DFT results

1. Sr3Ni8B8 (P-1): r2SCAN crystal density 5.30 g/cc, E_compound − E_competing phases 45 meV atom⁻¹, cohesion energy 5.20 eV atom⁻¹, Fermi-level density of states 0.34 per eV per atom